At the HSE06//r2SCAN+rVV10 level, the reaction HF(g) → F(surface) + 1/2 H2(g) on initially bare 4H-SiC(11-20) slab + 11.2 F nm⁻² (1.07 nm² cell) (remark: r2SCAN+rVV10 missed its lab check on metals; a rebuilt layer, which a real surface needn't reach) shows an average ΔE of reaction over the coverage range from zero to the present coverage of -1.53 eV.